Computed values

Task: estimate the DFT-r2SCAN result for TiPtAl (space group P63/mmc).
Answer: energy of formation -0.98 eV per atom

Task: estimate the DFT-r2SCAN result for La2SeS2 (space group I-42d).
Answer: energy of formation -2.44 eV per atom

Task: estimate the r2SCAN+D4 result for SiAs2S5 (space group P-421m).
Answer: energy of formation -0.35 eV per atom

Task: estimate the DFT-r2SCAN result for MnU2N2 (space group I4/mmm).
Answer: energy of formation -1.17 eV per atom